Computed values

BaAs2 (space group #7) / r2SCAN+rVV10 / shear modulus of elasticity: 21 GPa / Young's modulus of elasticity: 53 GPa
ScLiSb (space group #129) / DFT-r2SCAN / shear modulus of elasticity: 43 GPa / Young's modulus of elasticity: 103 GPa
Ta2HfB6(11-26) surface (space group #191) / DFT-r2SCAN / E_vac − E_F: 4.11 eV
CdHg2Te2S (space group #36) / r2SCAN+rVV10 / ρ: 7.10 g/cm³ / energy above the lowest-energy combination of other phases: 56 meV/atom / cohesive energy E_c: 2.13 eV atom⁻¹
Zr3MoN4 (space group Pm-3m) / DFT-r2SCAN / bulk modulus B: 259 GPa
alpha-cristobalite SiO2 (space group P41212) / derived from r2SCAN and from diffusion Monte Carlo on cohesion (with LDA's fixed nodes) / cohesive energy density (CED) from diffusion quantum Monte Carlo: 0.453 eV/Å³
V3Zn2N (space group P4132), double counting: fixed, bands: pbesol, kelvin: 600 / PBEsol+DMFT at 600 K with a fixed double counting, paramagnetic / energy gap from paramagnetic DMFT: 0.0 eV / DMFT mass enhancement: 1.27 / DMFT electronic specific heat coefficient per formula unit: 5.7 mJ/(mol K²) / maximum persistent local magnetic moment along one axis in the paramagnetic state (DMFT): 0.13 μ_B / largest instantaneous local magnetic moment along one axis from DMFT: 1.85 μ_B
ScFeP (space group Pnma) / DFT-r2SCAN / formation energy: -1.07 eV atom⁻¹
Cr2CeSi2C(113) surface (space group #123) / DFT-r2SCAN / specific surface energy: 1.68 J/m²
Sn3CuNb5 (space group #193) / DFT-r2SCAN / formation energy: -0.17 eV atom⁻¹
Bi2BaO6(0001) surface (space group #162) / r2SCAN+rVV10 / E_vac − E_VBM: 5.21 eV
MnLi2F5 (space group #15) / r2SCAN+U / highest magnetic moment on any atom: 3.29 μ_B / magnetization: 0.00 T / E(lowest non-FM order) − E(FM): -9 meV per magnetic atom
Rb2Te2 (space group P-62m) / diffusion Monte Carlo on cohesion (with LDA's fixed nodes) / atomisation energy per atom calculated with diffusion QMC: 2.66 eV atom⁻¹
CaSrGe(101) surface (space group #62) / DFT-r2SCAN / specific surface energy: 0.74 J/m²
KNi2S2 (space group I4/mmm) / r2SCAN with spin-orbit coupling in second variation / orbital moment m_L of the most magnetic atom calculated with r²SCAN: 0.086 μ_B
CoCaGe2O6 (space group #15) / r2SCAN+U / formation energy: -2.16 eV atom⁻¹